DFT results

Compound & System & Method & Remark & Mean on-site electrostatic potential of the top layer with respect to that of the bottom layer [mV] \\
\hline
bilayer of WSiGeN4 (N-Si-N-W-N-Ge-N from the bottom) on WSiGeN4 (N-Ge-N-W-N-Si-N from the bottom) in AbBcBbA BcCaCcB stacking & stacking order: bottom → top, anions: uppercase & HSE06 on r²SCAN+rVV10 geometries & not checked against measurements & 148.8 \\